Within r2SCAN+U, V2OF5 in P1, #1 is found to have a shortest V–O bond length of 1.64 angstrom and a shortest V–F bond length of 1.91 angstrom.
Within r2SCAN+rVV10, ICl in P2_1/c, #14 is found to have an E_form of -0.2 eV/atom. In experiments on ICl (P21/c), the formation enthalpy is -8.4 kcal/mol (298 K).
Within r2SCAN+U shifted to the HSE06 gap, Ce2InBr8 in C2/m, #12 is found to have a RI (long-wavelength limit) of 2.47, an optical dielectric constant of 6.10, an index of refraction at 589 nm of 2.02, a long-wavelength Δn of 0.570, a birefringence value (Δn) at λ = 589 nm of 0.307 and an absorption threshold for vertical transitions at α = 1 μm⁻¹ of 0.89 eV.
NdAl2Ge2 in P-3m1, #164 was studied in DFT-r2SCAN, where its plasma frequency ω_p equals 4.64 eV, its rms electron group velocity at E_F equals 7.75 ×10⁵ m/s, its bulk resistivity × electron mean free path equals 18.5 ×10⁻¹⁶ Ω m², its minimum plasma frequency equals 2.05 eV, its ω_p,max equals 5.50 eV and its ρλ along the most favorable axis equals 13.4 ×10⁻¹⁶ Ω m².
La3Au8Sn3 in Immm, #71 was studied in DFT-r2SCAN, where its DOS at the Fermi level equals 0.41 per eV per atom.
Within r2SCAN+rVV10, K4CdP2 in R-3m, #166 is found to have an energy above hull (E_hull) of 0.0 meV atom⁻¹, a crystal binding energy relative to isolated atoms of 2.19 eV/atom and a mass per unit volume of 2.22 g/cc.
Within DFT-r2SCAN, Nb2MnFe in Fm-3m is found to have a partial DOS of Nb 4d states at E_F per eV and Nb atom of 0.58, a partial DOS of Mn 3d states at E_F per eV and Mn atom of 0.54 and a partial DOS of Fe 3d states at E_F per eV and Fe atom of 0.56.
Within DFT-HSE06, C22H12N2O2S in P-1, #2 is found to have a calculated minimum direct band gap of 1.58 eV and a bandgap calculated with spin–orbit coupling (SOC) of 1.58 eV.
RbCoZrSe3 in P2_1/m, #11 was studied in r2SCAN+rVV10, where its m_h* along b equals 1.6 m₀ and its hole mass along an axis tilted 2° from [101] equals 7.8 m₀.
Ti2NiPdAu2Al2 in P-4m2, #115 was studied in DFT-r2SCAN, where its volume equals 15 Å^3/atom.
CuMnTeS in R3m was studied in DFT-r2SCAN, where its magnitude of the spin contribution to the manganese magnetic moment in the presence of SOC equals 4.10 Bohr magnetons.
Within r2SCAN+U, Ra2LaCu2TaO8 in P4/mmm, #123 is found to have a calculated energy gap of 1.1 eV.